Calculated properties

Within r²SCAN, Sc2HfPt3Ge3 [Amm2] is found to have a 3d orbital population per Sc atom (occupied states) of 1.9, an occupied Sc 3d band center relative to the Fermi level of -2.49 eV, a 5d orbital population per Hf atom (occupied states) of 3.1, an occupied Hf 5d band center relative to the Fermi level of -2.86 eV, a 5d orbital population per Pt atom (occupied states) of 9.0 and an occupied Pt 5d band center relative to the Fermi level of -4.09 eV. Within r²SCAN, GdIrBN [P4/nmm] is found to have a 5d orbital population per Gd atom (occupied states) of 1.6, an occupied Gd 5d band center relative to the Fermi level of -3.82 eV, a 4f orbital population per Gd atom (occupied states) of 7.1, an occupied Gd 4f band center relative to the Fermi level of -5.16 eV, a 5d orbital population per Ir atom (occupied states) of 7.9 and an occupied Ir 5d band center relative to the Fermi level of -3.54 eV. Nb2BP [P6_3/mmc] was studied in r²SCAN, where its 4d orbital population per Nb atom (occupied states) equals 4.2, its occupied Nb 4d band center relative to the Fermi level equals -3.12 eV, its 2p orbital population per B atom (occupied states) equals 2.4, its occupied B 2p band center relative to the Fermi level equals -2.95 eV, its 3p orbital population per P atom (occupied states) equals 3.5 and its occupied P 3p band center relative to the Fermi level equals -3.81 eV. Mn3Fe3Si2 [R3m] was studied in r²SCAN, where its 3d orbital population per Mn atom (occupied states) equals 5.9, its occupied Mn 3d band center relative to the Fermi level equals -2.61 eV, its 3d orbital population per Fe atom (occupied states) equals 6.8, its occupied Fe 3d band center relative to the Fermi level equals -2.56 eV, its 3p orbital population per Si atom (occupied states) equals 3.3 and its occupied Si 3p band center relative to the Fermi level equals -4.55 eV. Within r²SCAN+rVV10, RbGd2AgS4 [Cmcm] is found to have a 4p orbital population per Rb atom (occupied states) of 6.0, a centroid of the occupied Rb 4p PDOS (E_VBM = 0) of -10.18 eV, a 4d orbital population per Ag atom (occupied states) of 9.7, a centroid of the occupied Ag 4d PDOS (E_VBM = 0) of -3.74 eV, a 5d orbital population per Gd atom (occupied states) of 1.8 and a 4f orbital population per Gd atom (occupied states) of 7.1. Within r²SCAN+U, Rb3MnO4 [C2] is found to have a 4p orbital population per Rb atom (occupied states) of 5.9, a centroid of the occupied Rb 4p PDOS (E_VBM = 0) of -10.72 eV, a 3d orbital population per Mn atom (occupied states) of 4.8, a centroid of the occupied Mn 3d PDOS (E_VBM = 0) of -4.21 eV, a 2p orbital population per O atom (occupied states) of 5.0 and a centroid of the occupied O 2p PDOS (E_VBM = 0) of -2.68 eV. Within r²SCAN+U, CaMn7O12 [Im-3] is found to have a 3d orbital population per Mn atom (occupied states) of 4.9, an occupied Mn 3d band center relative to the Fermi level of -4.70 eV, a 2p orbital population per O atom (occupied states) of 5.1 and an occupied O 2p band center relative to the Fermi level of -4.38 eV. Cu3Nb2O8 [P-1] was studied in r²SCAN, where its 3d orbital population per Cu atom (occupied states) equals 9.2, its centroid of the occupied Cu 3d PDOS (E_VBM = 0) equals -2.10 eV, its 4d orbital population per Nb atom (occupied states) equals 2.5, its centroid of the occupied Nb 4d PDOS (E_VBM = 0) equals -4.48 eV, its 2p orbital population per O atom (occupied states) equals 5.0 and its centroid of the occupied O 2p PDOS (E_VBM = 0) equals -3.47 eV. Within r²SCAN+rVV10, La2IrS [R-3m] is found to have a 3p orbital population per S atom (occupied states) of 4.6 and an occupied S 3p band center relative to the Fermi level of -3.94 eV. Within r²SCAN, LaY2Ru2 [P4/mbm] is found to have a 5d orbital population per La atom (occupied states) of 2.3, an occupied La 5d band center relative to the Fermi level of -2.00 eV, a 4f orbital population per La atom (occupied states) of 0.2, an occupied La 4f band center relative to the Fermi level of -1.35 eV, a 4d orbital population per Y atom (occupied states) of 1.9 and an occupied Y 4d band center relative to the Fermi level of -2.06 eV. Within r²SCAN+U, CrSnAsO6 [P4_2nm] is found to have a 3d orbital population per Cr atom (occupied states) of 4.0, a centroid of the occupied Cr 3d PDOS (E_VBM = 0) of -2.20 eV, a 5s orbital population per Sn atom (occupied states) of 0.6, a centroid of the occupied Sn 5s PDOS (E_VBM = 0) of -7.48 eV, a 5p orbital population per Sn atom (occupied states) of 0.9 and a centroid of the occupied Sn 5p PDOS (E_VBM = 0) of -5.12 eV. Within r²SCAN, Mg6In5Sb [P2/m] is found to have a 5p orbital population per Sb atom (occupied states) of 4.0 and an occupied Sb 5p band center relative to the Fermi level of -3.41 eV. Within r²SCAN, Cd2TeO5 [C2/c] is found to have a 4d orbital population per Cd atom (occupied states) of 9.9, a centroid of the occupied Cd 4d PDOS (E_VBM = 0) of -6.41 eV, a 5s orbital population per Te atom (occupied states) of 0.7, a centroid of the occupied Te 5s PDOS (E_VBM = 0) of -9.75 eV, a 5p orbital population per Te atom (occupied states) of 1.2 and a centroid of the occupied Te 5p PDOS (E_VBM = 0) of -5.51 eV. C9H4I2OS2 [P21/c] was studied in r²SCAN+rVV10, where its 2p orbital population per C atom (occupied states) equals 2.7, its centroid of the occupied C 2p PDOS (E_VBM = 0) equals -4.72 eV, its 1s orbital population per H atom (occupied states) equals 0.7, its centroid of the occupied H 1s PDOS (E_VBM = 0) equals -6.35 eV, its 2p orbital population per O atom (occupied states) equals 4.6 and its centroid of the occupied O 2p PDOS (E_VBM = 0) equals -3.50 eV. Within r²SCAN, PbPu(AsO4)2 [C2/m] is found to have a 6s orbital population per Pb atom (occupied states) of 1.9, a centroid of the occupied Pb 6s PDOS (E_VBM = 0) of -5.59 eV, a 6p orbital population per Pb atom (occupied states) of 0.7, a centroid of the occupied Pb 6p PDOS (E_VBM = 0) of -3.62 eV, a 6d orbital population per Pu atom (occupied states) of 1.3 and a centroid of the occupied Pu 6d PDOS (E_VBM = 0) of -4.28 eV. Within r²SCAN+rVV10, KAcTiS4 [P2_1/m] is found to have a 3p orbital population per K atom (occupied states) of 6.0, a centroid of the occupied K 3p PDOS (E_VBM = 0) of -12.66 eV, a 6d orbital population per Ac atom (occupied states) of 1.8, a 5f orbital population per Ac atom (occupied states) of 0.5, a centroid of the occupied Ac 5f PDOS (E_VBM = 0) of -2.84 eV and a 3d orbital population per Ti atom (occupied states) of 2.7. Within r²SCAN, CaDyReH6 [F-43m] is found to have a 5d orbital population per Dy atom (occupied states) of 1.8, a centroid of the occupied Dy 5d PDOS (E_VBM = 0) of -2.66 eV, a 5d orbital population per Re atom (occupied states) of 6.6, a centroid of the occupied Re 5d PDOS (E_VBM = 0) of -1.10 eV, a 1s orbital population per H atom (occupied states) of 1.2 and a centroid of the occupied H 1s PDOS (E_VBM = 0) of -3.87 eV. Within r²SCAN, La8Ge5Sb [I-4] is found to have a 5d orbital population per La atom (occupied states) of 2.0, a 4f orbital population per La atom (occupied states) of 0.1, an occupied La 4f band center relative to the Fermi level of -1.41 eV, a 4s orbital population per Ge atom (occupied states) of 1.4, an occupied Ge 4s band center relative to the Fermi level of -7.81 eV and a 4p orbital population per Ge atom (occupied states) of 3.0. ZnInCl3 [P1] was studied in r²SCAN+rVV10, where its 3d orbital population per Zn atom (occupied states) equals 10, its centroid of the occupied Zn 3d PDOS (E_VBM = 0) equals -6.10 eV, its 5s orbital population per In atom (occupied states) equals 1.9, its centroid of the occupied In 5s PDOS (E_VBM = 0) equals -1.80 eV, its 5p orbital population per In atom (occupied states) equals 0.8 and its 3p orbital population per Cl atom (occupied states) equals 5.6. Within r²SCAN, RhZn [C2/m] is found to have a 4d orbital population per Rh atom (occupied states) of 8.6, an occupied Rh 4d band center relative to the Fermi level of -2.45 eV, a 3d orbital population per Zn atom (occupied states) of 10 and an occupied Zn 3d band center relative to the Fermi level of -7.19 eV. Sr2NiPtN [P4/mmm] was studied in r²SCAN, where its 3d orbital population per Ni atom (occupied states) equals 8.7, its occupied Ni 3d band center relative to the Fermi level equals -2.22 eV, its 5d orbital population per Pt atom (occupied states) equals 9.6, its occupied Pt 5d band center relative to the Fermi level equals -2.19 eV, its 2p orbital population per N atom (occupied states) equals 4.5 and its occupied N 2p band center relative to the Fermi level equals -3.95 eV. C5H13ClN2O2S [P21/m] was studied in r²SCAN+rVV10, where its 2p orbital population per N atom (occupied states) equals 3.6, its centroid of the occupied N 2p PDOS (E_VBM = 0) equals -5.81 eV, its 3p orbital population per S atom (occupied states) equals 1.4, its centroid of the occupied S 3p PDOS (E_VBM = 0) equals -6.62 eV, its 3p orbital population per Cl atom (occupied states) equals 5.7 and its centroid of the occupied Cl 3p PDOS (E_VBM = 0) equals -0.44 eV. Within r²SCAN, strontium yttrium tantalate [Fm-3m] is found to have a 4d orbital population per Y atom (occupied states) of 1.3, a centroid of the occupied Y 4d PDOS (E_VBM = 0) of -2.56 eV, a 5d orbital population per Ta atom (occupied states) of 2.4, a centroid of the occupied Ta 5d PDOS (E_VBM = 0) of -3.48 eV, a 2p orbital population per O atom (occupied states) of 5.1 and a centroid of the occupied O 2p PDOS (E_VBM = 0) of -1.86 eV. C2H5Li2NO6S [Pna21] was studied in r²SCAN+rVV10, where its 2p orbital population per C atom (occupied states) equals 2.3, its centroid of the occupied C 2p PDOS (E_VBM = 0) equals -4.98 eV, its 2p orbital population per O atom (occupied states) equals 4.9, its centroid of the occupied O 2p PDOS (E_VBM = 0) equals -2.66 eV, its 2p orbital population per N atom (occupied states) equals 3.8 and its centroid of the occupied N 2p PDOS (E_VBM = 0) equals -6.96 eV.